DFT results

formula  symmetry  system  method  density of states within about 0.2 eV of the Fermi energy [states/eV per atom]  average v$_F$ [10⁵ m/s]  E$_{strain}$ [meV atom⁻¹]  mean in-plane stress σ$_∥$ (positive = tensile) [GPa]
BaAlGe  P-6m2  +0.75% biaxial strain in the (0001) plane  PBEsol  0.563  4.520  1.179  0.865